Calculated properties

According to DFT-r2SCAN, a neutral missing Ge atom (4-fold site) in CGe2Si in No. 160 (28-atom cell) has a mean outward NN displacement Δr around the defect of -0.354 angstrom and a largest atomic shift in the host crystal of 0.440 angstrom.
According to SOGGA, a (11-20) thin film of tungsten titanium vanadium carbide (WTi2VC4) (about 8 Å thick, with Nb for the outermost Ti) has a DOS near E_F (about ±0.2 eV) of 0.503 states/eV per atom.
At the DFT-PBEsol level, the (10-10) surface of Ca2PbBr6 in P-31m (12.6 Å film) shows an ionization energy of 6.4 eV.
According to DFT (LDA), TiTa5NiPt intermetallic in No. 25 has a formation energy from the elements of -0.3 eV/atom.
At the DFT-PBEsol level, TaMn3Ni12 intermetallic in No. 123 shows a cell parameter a of 3.547 angstrom and a unit-cell edge length c of 14.10 angstrom.
According to DFT-r2SCAN, the (101) face of Nb5WMn4 intermetallic in No. 123 (12.0 Å film) has a DOS near E_F (about ±0.2 eV) of 0.579 states/eV per atom, an electron spin polarization in an energy window around E_F of 2.38 % and a max. atomic spin moment m_s of 4.138 μ_B.
At the DFT-PBEsol level, La-site Lu in lanthanum copper cobalt phosphide (LaCuCoP2) in No. 119 (1 in 5) shows a cell parameter a of 3.922 angstrom, a unit-cell edge length c of 9.663 angstrom, an average distance from the impurity site to the 16 nearest atoms of 3.044 angstrom and a ΔV_atom/V_atom of -3.190 %.
At the DFT-HSE06 level, the (010) surface of InAl3Sb4 in Cm (11.1 Å film) shows an electron affinity of 4.0 eV.
At the DFT-PBEsol level, the (110) face of BrF3PdRb2 in No. 38 (3.6 Å film) (remark: doubtful: the cells may differ in a second way, such as a distortion that only some of them made, so their differences needn't come from the stated change) shows an electron affinity of 3.0 eV.
At the BEEF-vdW level, Ga-site Si in Hf3Co3Ga intermetallic in No. 63 (1 in 6) (remark: doubtful: it includes the strain energy of another functional's geometry) shows an energy of substitution of -0.5 eV.
At the DFT-PBEsol level, cadmium tin sulfide (CdSnS2) in No. 186 shows an average volume per atom of 25 Å3/atom.
According to DFT-PBEsol, CdGePAs in I212121 has a formation energy from the elements of -0.1 eV/atom.
According to DFT-PBEsol, the (010) face of AlIn4P2Sb3 in No. 44 (8.8 Å film) has an ionization energy of 4.5 eV.
At the DFT-r2SCAN level, AuIn2La3MgPt2 in No. 38 shows a cell parameter a of 4.159 angstrom, a b-axis lattice constant of 13.53 angstrom and a unit-cell edge length c of 7.775 angstrom.
According to DFT-HSE06, KCuFCl2 in I4/mcm (remark: doubtful: it includes the strain energy of another functional's geometry) has a formation energy from the elements of -1.5 eV/atom.
According to PET-OMat-S (machine-learned potential), Sc4Co6InGa intermetallic in No. 164 has an average volume per atom of 15 Å3/atom.
According to DFT-PBEsol, the (001) face of vanadium molybdenum tantalum oxide (VMoTaO6) in No. 113 (17.1 Å film) has a DOS near E_F (about ±0.2 eV) of 0.276 states/eV per atom.
At the HSE12s level, Al-site Cd (next to 4 Co and 4 Ni) in CoNi3Al4 intermetallic in No. 47 (1 in 16) shows a DOS near E_F (about ±0.4 eV) of 0.314 states/eV per atom.
According to r2SCAN+rVV10, O-site F in anti-CdI2-type OTi2 (1 in 9) has a DOS near E_F (about ±0.4 eV) of 0.402 states/eV per atom.
At the BEEF-vdW level, S-site Bi (site 1 of 3) in a sheet of S3SnTeZr (1 in 18) (remark: doubtful) shows a work function of 5.4 eV.
At the HSE12s level, a (100) thin film of Ni2AuZn intermetallic (about 8 Å thick (on the ordered crystal's own axes), with Pt for the outermost Au) (remark: doubtful: the cells may be in different spin or electronic states, so their differences needn't come from the stated change) shows a DOS near E_F (about ±0.2 eV) of 0.278 states/eV per atom.
At the DFT-HSE06 level, the (100) surface of NpAsS in P4/nmm (3.8 Å film) shows an ionization energy of 5.1 eV.
According to DFT-PBEsol, the (10-11) face of PtNi2Sn4 intermetallic in No. 166 (10.7 Å film) has a γ_surf of 1.1 J m⁻².
According to DFT-HSE06, the (311) face of IrPt3 intermetallic in No. 221 (11.7 Å film) has a DOS near E_F (about ±0.2 eV) of 0.888 states/eV per atom.